Calculated properties

compound  symmetry  case  method  remark  result
La1 Lu1 Na2 S4  C2/m  (010) facet, 6.1 Å thin film  GGA-PBEsol  doubtful: it includes the strain energy of another functional's geometry  surface energy per unit area 0.90 J m-2
H4 V2 Zr1  I41/a  -  GGA-PBE  -  volume per atom 8.4 Å3/atom
Ge2 O5 Zn1  Cmcm  -  rigid-ion Morse (force field)  -  volume per atom 10.6 Å3/atom
MnP-type nickel germanide  -  (010) facet, 3.4 Å thin film  r²SCAN  doubtful: it includes the strain energy of another functional's geometry  surface energy per unit area 1.33 J m-2